Al4SbAs3 (P-43m), C on As's site; r2SCAN+rVV10 with HSE06 band edges; transition level above valence band (0/-1): 0.08 eV; transition level below conduction band (0/-1): 1.28 eV